First-principles data

At the GGA-PBEsol level, orthorhombic AlGaIn2N4 (Imm2, orthorhombic) (-1% (001) biaxial strain) shows a hole mass (harmonic mean over directions) of 0.709 m_e, an energy relative to the unstrained cell of 1.445 meV/atom and a mean in-plane stress, positive in tension of -1.682 GPa.

At the HSE level, trigonal AgAuPdSn$_{2}$ (No. 156) shows a volume of 20.7 Å³ per atom.